DFT results

Compound	Symmetry	Method	K0 [GPa]
hafnium tantalum niobium carbide (HfTa2NbC3)	R3m	SevenNet-l3i5 (machine-learned potential)	239
Ir-Pb compound IrPb	Cmcm	r2SCAN	144